Compound	Space group	System	Functional	Remark	Result
La on Ti's site in a stack of amorphous HfO2 between TiN(001) electrodes	-	0.7 Å from the electrode's outer plane at interface 1, at a site bonded to 5 N + 1 O, 8.6×10¹³ per cm²	LAK	one site in one model	Bader charge on La 1.93 e
rock-salt PbSe	Fm-3m	La on Pb's site	r2SCAN+rVV10	-	Bader charge of the La atom in charge state +1 1.83 e
LaF3(0001) facet	-	top La atom (originally bonded to 9 F) carrying 3 SCH3 (the surface has 3 F fewer), surface unit cell of 1.33 nm²	r2SCAN+rVV10	-	La Bader charge 2.25 e; sum of the Bader charges of the ligands -1.95 e; displacement of the La atom away from the surface 0.00 Å; shortest bond distance from the La atom to the surface 2.44 Å; number of bonds still linking the La atom to the surface 7